beta-manganese pyrovanadate, under biaxial strain of -2.4% in the (001) plane by HSE06 → d_max from Mn to its first coordination shell 2.267 Å, out-of-plane strain ε_⊥ for the (001) orientation 2.427 %
Ni₂Au₃Sr (P6/mmm, #191) by SevenNet-0 (machine-learned potential) (remark: without LO-TO splitting) → highest-frequency Γ mode without LO–TO splitting 245 cm⁻¹
C₁₂H₄F₄Cl₂Se₂ (P1̄, #2), -0.5% axial strain in the [010] direction by PET-MAD-S 1.6+D3(BJ) (machine-learned potential) → volume per atom 13.4 Å3/atom
Nb₃Si₅C₈ (P3m1, #156) by LAK → density of states within about 0.4 eV of the Fermi energy 0.311 states/eV per atom